Simulation summary

* Zn2Sn3O8 (C2/m): PBE0@PBE computed smallest direct gap 3.952 eV
* MoCrN$_{2}$ (No. 164): PET-OMat-S (machine-learned potential) (remark: without LO-TO splitting) highest zone-center phonon frequency 602 cm-1
* HfZrO4 (Pmmn): r2SCAN computed smallest direct gap 4.790 eV
* NiPt$_{2}$Fe (No. 187): SevenNet-l3i5 (machine-learned potential) shear modulus (Hill average) 62.34 GPa, Young's modulus (Hill average) 174.8 GPa, elastic constant C11 407.3 GPa, elastic constant C12 313.0 GPa, elastic constant C13 217.1 GPa, elastic constant C33 381.6 GPa
* ordered GaP$_{0.25}$As$_{0.25}$Sb$_{0.5}$ (No. 8), -1.6% (001) biaxial strain: optB88-vdW energy relative to the unstrained cell 4.510 meV/atom, mean in-plane stress, positive in tension -1.743 GPa
* Ti$_{2}$Cd$_{2}$P$_{3}$Cl$_{3}$ (No. 12): LDA (remark: doubtful: the gap is so narrow that the bands may be inverted) mean electron effective mass 0.91 m_e
* NbAl$_{2}$NaO$_{6}$ (No. 99): PBE (remark: doubtful: the gap is so narrow that the bands may be inverted) mean electron effective mass 0.46 m_e
* Ag$_{3}$AsO$_{3}$ (No. 161), +2% (0001) biaxial strain: AM05 computed smallest direct gap 2.182 eV